Computed values

Formula	Symmetry	System	Method	Remark	Result
Ga3Al5As7Sb	Cm	neutral V_As (site 6 of 7), supercell of 32 atoms	r2SCAN	-	average nearest-neighbor outward relaxation at the defect site -0.298 Å; maximum atomic displacement in the host lattice 0.696 Å
IrCo3Ni2	P3m1	(11-20) face, film 5.1 angstroms in thickness	PBEsol	-	net spin moment 1.26 μ_B/atom
YScTa2Ir4Sb3P	Pm	-	HSE03	doubtful: it includes the strain energy of another functional's geometry	energy relative to the composition-weighted average of YScTa2Ir4Sb4 and YScTa2Ir4P4 in their Pm forms 31.09 meV per atom
FeCoNi3	I4mm	(100) surface, 7.4 Å film	HSE06	-	maximum site-projected spin moment 3.234 μ_B
Ti10CuSb5	C2	-	optPBE-vdW	-	DOS within ~0.4 eV of E_F 0.982 states/eV per atom
NbNiSi	P4/nmm	Ga_Si, 1 of 8 replaced	r²SCAN+rVV10	-	substitution energy E_sub 1.16 eV
ordered Si0.5Ge0.5S2	I41/a	-	vdW-DF	-	m_h* (harmonic average over directions) 1.106 mₑ; G_Hill 15.79 GPa; VRH Young's modulus 40.19 GPa; highest Γ-point phonon frequency of the simulation cell 558.9 1/cm; isotropic Poisson ratio (VRH) 0.272
FeGe2	I4/mcm	Co substituting for Fe, 1 in 8	r²SCAN+rVV10	doubtful: it includes the strain energy of another functional's geometry	substitution energy E_sub -0.01 eV
V2Ti2O7	C2/m	(010) face, film 4.3 angstroms in thickness	HSE06	-	net spin moment 0.36 μ_B/atom
Na2Li2SrP2	R-3m	-	r²SCAN+D3(BJ)-ATM	-	theoretical band gap 1.52 eV
Y2Cu8AlGa3	P-4m2	-	r2SCAN	-	R at 589 nm 52.04 %; index of refraction at 589 nm 3.312; index of refraction at 193 nm 1.113; k (193 nm) 2.029
rubidium metavanadate	Pbcm	(010) face, film 11.3 angstroms in thickness	BLYP	-	E_vac − E_CBM 2.85 eV
Fe3Pt2Ni	C2/m	(100) surface, 12.8 Å film	PET-OMat-S (machine-learned potential)	-	surface energy σ 1.49 J m-2
Co6Cu2AgAl6	Fmmm	-	PBEsol+DMFT	-	largest persistent d-electron local moment in the paramagnet 0.560 μ_B; largest instantaneous d-shell moment m_inst 1.465 μ_B; QP mass enhancement 2.081
V5Cr	P63/mmc	(10-10) face, film 4.3 angstroms in thickness	HSE12s	-	DOS within ~0.2 eV of E_F 1.026 states/eV per atom
NbSe2Cl2	P-1	2D sheet, N = 2 layers	rev-vdW-DF2	-	electron effective mass 2.32 mₑ